DFT results

We ran DFT-PBEsol on the (100) surface of BaPtSi3 (space group I4mm) (4.4 Å film) and found that its average nearest-neighbor distance ⟨d$_{NN}$⟩ is 2.599 Å, its film thickness measured between the outermost atomic centers is 3.047 Å and its smallest interatomic separation is 2.392 Å.
When a film with its surfaces parallel to the (111) planes of Au (t ≈ 7 Å, outermost Au atoms replaced with Cu) is calculated with DFT-PBEsol, the average nearest-neighbor distance ⟨d$_{NN}$⟩ is 2.641 Å, the geometric thickness (center to center of the outermost atoms) is 4.097 Å and the distance from a substituted site to the nearest host atom in the film is 2.641 Å.
When the (001) face of Pd (t$_{film}$ = 5.9 Å) is calculated with DFT-PBE, the average nearest-neighbor distance ⟨d$_{NN}$⟩ is 2.770 Å, the film thickness measured between the outermost atomic centers is 3.887 Å and the smallest interatomic separation is 2.770 Å.
When the (110) surface of Fe4Ni (space group I4/m) (4.4 Å film) is calculated with DFT-PBEsol, the average nearest-neighbor distance ⟨d$_{NN}$⟩ is 2.368 Å, the film thickness measured between the outermost atomic centers is 3.406 Å and the smallest interatomic separation is 2.362 Å.